Calculated properties

[HSE06 hybrid DFT] Zr2Mn6B in #225, spins parallel: theoretical band gap = 0.00 eV
[HSE06 hybrid DFT] pyrite-type SiN2, -1.2% uniaxial strain along [001]: theoretical band gap = 6.94 eV